interstitial B at the metastable form of the coincidence interface of Al-terminated θ-CuAl2(001) with Ta-terminated WC-type TaN(0001) (most stable interstitial site that displaces no host atom, one solute atom per 1.08 nm², matched at 3:15 surface cells, rotated by 15°, TaN strained by 0.1% and -3.7%) was studied in DFT-r2SCAN (remark: not checked against measurements; an idealized interface, with no sites tried inside the TaN; the clean interface may be only metastable), where its E_segr vs interstitial solute in bulk CuAl2 (<0 = bound) equals -0.59 eV.